{"compound": "NiAs-type aluminium phosphide", "system": "at 2 GPa, starting from the NiAs-type structure", "method": "LDA (VWN)", "average DOS within approximately ±0.2 eV of the Fermi level [states/eV per atom]": 0.175, "avg. Fermi velocity vF [10⁵ m/s]": 5.797}